Simulation summary

crystal, space group, system, functional, result
AuGaSe2, Pna21, "(010) surface, 12.8 Å film", HSE06, mean nearest-neighbour (NN) spacing 2.415 angstrom; film thickness (nucleus to nucleus) 12.54 angstrom; shortest interatomic distance 2.372 angstrom
orthorhombic Ge3NiPt2Ti3, "Imm2, orthorhombic", -, HSE06, theoretical width of the largest electronic gap close to E_F 1.074 eV; theoretical highest occupied to lowest unoccupied eigenvalue gap 1.074 eV